Computed values

a-SiO₂ slab with 4.1 surface OH per nm², (cyclopentadienyl)tris(dimethylamido)hafnium adsorbed on a full inhibitor layer of (dimethylamino)trimethylsilane (bound by SiMe3(NMe2) + H* → SiC3H9* + C2H7N; 2.8 per nm²), less one molecule per cell,, 1.45 nm² cell, gas at 10 Pa; transition-state theory on ωB97M-V//r2SCAN+rVV10 (remark: not checked against measurements; one patch of a glass that a learned potential made; the slab has a lower form; with estimated vibrations); log10 of the equilibrium fractional coverage by the intact molecule at 250 °C, ignoring reactions: -7.9
bare W(110) surface, MoO2Cl2 adsorbed on a full inhibitor layer of dichlorodimethylsilane (bound by SiMe2Cl2 → SiC2H6* + 2 Cl*; 2.0 per nm²), 1.48 nm² cell, gas at 10 Pa; transition-state theory on r2SCAN+rVV10 (remark: not checked against measurements; the inhibitors move aside, over an unknown barrier; with estimated vibrations); log10 of the equilibrium fractional coverage by the intact molecule at 400 °C, ignoring reactions: 0.0
non-crystalline Si₃N₄ with 4.3 surface NH₂ and 4.3 surface NH per square nanometer, tetrakis(dimethylamido)hafnium adsorbed on a full inhibitor layer of acetic acid (bound by AcOH + NH2* → C2H3O2* + NH3; 4.3 per nm²), 1.16 nm² cell, gas at 10 Pa; transition-state theory on ωB97M-V//r2SCAN+rVV10 (remark: not checked against measurements; one patch of a glass that a learned potential made; the slab has a lower form; with estimated vibrations); log10 of the equilibrium fractional coverage by the intact molecule at 250 °C, ignoring reactions: -6.6
bare Ru(0001), trichloro(cyclopentadienyl)hafnium adsorbed on a full inhibitor layer of butanethiol (bound by BuSH → C4H9S* + ½ H2; 5.7 per nm²), 1.57 nm² cell, gas at 10 Pa; transition-state theory on optB88-vdW//r2SCAN+rVV10 (remark: not checked against measurements; with estimated vibrations); log10 of the equilibrium fractional coverage by the intact molecule at 250 °C, ignoring reactions: -8.6